Computed values

Pb4S3Se (P-1, triclinic), neutral selenium monovacancy (V_Se), pure-element reservoirs, 32-atom supercell by r2SCAN+rVV10 (remark: doubtful) → E_f 2.47 eV
ZrCuGa (Pnma, orthorhombic) by LDA → density of electronic states g(E) within roughly 0.4 eV on either side of the Fermi level 0.696 states/eV per atom
delta-Pd2Al3 (P-3m1), Pb substituting for Pd, 3.57% Pb by HISS → density of electronic states g(E) within roughly 0.4 eV on either side of the Fermi level 0.170 states/eV per atom
EuMgAl3 (F222) by HSE06 → density of electronic states g(E) within roughly 0.4 eV on either side of the Fermi level 0.238 states/eV per atom, spin polarisation in the vicinity of the Fermi level 4.34 %, largest on-site spin moment 6.995 Bohr magnetons
NaO2Br(010) slab (P2_1/c, monoclinic), thickness t = 17.0 Å by r2SCAN → E_vac − E_VBM 4.89 eV
VNi2Si3 (P-4m2), Mo substituting for V, 1 in 4 by r2SCAN-L → density of electronic states g(E) within roughly 0.4 eV on either side of the Fermi level 0.632 states/eV per atom
Pb5SnS5Te (Cm), neutral Pb vacancy (site 1 of 5), 36-atom cell, from the pure elements by MACE-MPA-0 (machine-learned potential) (remark: doubtful: it includes the strain energy of another functional's geometry) → E_f 1.52 eV
Y2ScGe2(100) slab (P4/mbm, tetragonal), thickness t = 14.5 Å by HSE06 → density of electronic states g(E) within roughly 0.2 eV on either side of the Fermi level 0.505 states/eV per atom
Ca2Cu3Ge (P6_3/mmc, hexagonal) by r2SCAN → lattice parameter a 5.341 Å, cell length c 8.449 Å, mass per unit volume 5.464 g/cc, mean nearest-neighbor separation 2.748 Å, minimum distance between any two atoms 2.617 Å
Cd3S2Te (P3m1) by HSE06 → theoretical lowest direct bandgap 0.751 eV
Ti4CuGaN2(11-20) slab (P-6m2, hexagonal), thickness t = 7.4 Å by r2SCAN → vacuum work function 3.13 eV
BeP2 (C2/c) by HSE06 → theoretical largest energy gap near the Fermi level 1.553 eV, theoretical energy of the lowest unoccupied state relative to the highest occupied state 1.553 eV